{"formula": "GaP (space group F-43m) doped with Si to 1.5×10²¹ cm⁻³ (6.25% substitution of P)", "case": "neutral dopants in a periodic supercell, undoped r2SCAN lattice parameters, without SOC", "xc": "DFT (r2SCAN)", "remark": "not checked against measurements", "computed band gap of the undoped host [eV]": 1.848}
{"formula": "amorphous gallium-zinc oxide (2:1 Ga:Zn)", "case": "Zn atom (neighbours O at 1.93, 1.95 and 1.96 Å; nearest metal Zn at 2.86 Å; 1.76 Å from the defect) at an O vacancy (charge +1; the missing O was bonded to 2 Ga and 2 Zn; nearest metals Zn at 1.8 Å, Zn at 1.8 Å, Ga at 2.1 Å, Ga at 2.4 Å and Ga at 3.5 Å)", "xc": "DFT (r2SCAN)", "remark": "not checked against measurements; a learned potential made the glass; the isotropic part lacks core polarization; this form is never the stable one in HSE06", "isotropic ⁶⁷Zn hyperfine coupling [MHz]": 98.0, "principal ⁶⁷Zn hyperfine value (smallest in size) [MHz]": 91.0, "principal ⁶⁷Zn hyperfine value (middle in size) [MHz]": 93.0, "principal ⁶⁷Zn hyperfine value (largest in size) [MHz]": 111}
{"formula": "C_Si–F complex near the interface between SiO2 and the polar faces of 4H-SiC", "case": "0.8 Å from the SiO2/4H-SiC(0001) Si-face interface (interface 1), on the 4H-SiC side", "xc": "HISS", "remark": "one site in one model; not checked against measurements", "passivation reaction energy (negative if exothermic) exchanging atoms with F2 molecules (Fermi level at mid-gap of 4H-SiC) [eV]": -4.61, "passivation reaction energy (negative if exothermic) from HF, releasing 1/2 H2 (Fermi level at mid-gap of 4H-SiC) [eV]": -1.57}
{"formula": "amorphous indium-zinc oxide (5:1 In:Zn)", "case": "O atom (bonded to 4 In; 2.93 Å from the defect) at an O vacancy holding one H (charge +1; as H on metal; the missing O was bonded to 3 In; nearest metals In at 2.1 Å, In at 2.3 Å, In at 2.4 Å, Zn at 3.1 Å and In at 3.8 Å)", "xc": "DFT (r2SCAN)", "remark": "such values missed their lab check; a learned potential made the glass", "quadrupole coupling C_Q of ¹⁷O [MHz]": 3.38, "field-gradient asymmetry η": 0.70}
{"formula": "amorphous La2O3 with one added Ba atom", "case": "in charge state +2, mean value across supercells", "xc": "DFT (r2SCAN)", "remark": "a learned potential made the glass", "Bader charge of Ba (at the start of migration) [e]": 1.53, "net spin moment (at the start of migration) [μB]": 0.0, "distance from Ba to its nearest atom (at the start of migration) [Å]": 2.51, "strain energy of the glass (at the start of migration) [eV]": 1.23}
{"formula": "bare Al(111)", "case": "ordered monolayer of the phosphonic acid C8H19O3P (R-PO(OH)2 → RPO3H* + ½ H2, R = octyl), 3.63 molecules per nm², 1 per cell", "xc": "BEEF-vdW on rev-vdW-DF2 geometries", "remark": "not checked against measurements", "work function of the uncoated surface [eV]": 4.29}
{"formula": "monoclinic Ga2O3", "case": "vanadium-for-Ga substitution, charge +1, spin 1/2, on the Ga site with 6 O at a mean 2.00 Å, about Cs symmetry, nucleus: V with 6 O at 1.87 to 2.07 Å, part of the defect and with the most spin", "xc": "hybrid DFT (HSE06)", "remark": "transition-metal guests' couplings missed their lab check; the orbital term is left out, and may be large", "principal ⁵¹V hyperfine value (smallest in size) [MHz]": 29.8, "principal ⁵¹V hyperfine value (middle in size) [MHz]": -33.8, "principal ⁵¹V hyperfine value (largest in size) [MHz]": -330, "core-polarization part of the isotropic ⁵¹V hyperfine coupling [MHz]": -254}
{"formula": "amorphous indium-gallium oxide (1:2 In:Ga)", "case": "O atom (bonded to 1 In and 2 Ga; to 3 Ga without the defect; 1.67 Å from the defect) at an O vacancy with two H 3.5 and 4.1 Å away (charge 0; as two H on metals; the missing O was bonded to 1 In and 2 Ga; the metals nearest to the vacant site are Ga at 2.0 Å, In at 2.0 Å, Ga at 2.3 Å, In at 3.0 Å and In at 3.5 Å)", "xc": "HSE06 on r2SCAN geometries", "remark": "such values missed their lab check; a learned potential made the glass", "quadrupole coupling C_Q of ¹⁷O [MHz]": 6.85}